According to DFT (PBEsol), Ba2ZnCd3O6 (space group C2) (remark: doubtful: the cell and its end members may not have kept one structure) has a mixing energy relative to BaZn<sub>2</sub>O<sub>3</sub> and BaCd<sub>2</sub>O<sub>3</sub> in the Immm structure of 13.90 meV per atom.